DFT results

r2SCAN gives tetragonal intermetallic LuPt2Al2 in P4/nmm a total magnetic moment per atom of 0.00 μ_B/atom. HSE06 gives tetragonal Sr2SiB2O7 in P-421m a total magnetic moment per atom of 0.00 μ_B/atom. r2SCANh predicts that monoclinic PbS2O7 in C2/c has a total magnetic moment per atom of 0.00 μ_B/atom. r2SCAN+rVV10 predicts that orthorhombic potassium sodium gold oxide (KNaAu2O4) in Amm2 has a total magnetic moment per atom of 0.00 μ_B/atom. r2SCAN gives tetragonal manganese iron oxide (MnFeO3) in I4/m a total magnetic moment per atom of 0.20 μ_B/atom. r2SCAN+rVV10 predicts that scheelite-type KOsO4 has a total magnetic moment per atom of 0.00 μ_B/atom. r2SCAN gives DyScGe in I4/mmm (remark: 4f moments left out) a total magnetic moment per atom of 0.29 μ_B/atom. r2SCAN gives trigonal barium zinc arsenide (BaZn2As2) in P-3m1 a total magnetic moment per atom of 0.00 μ_B/atom.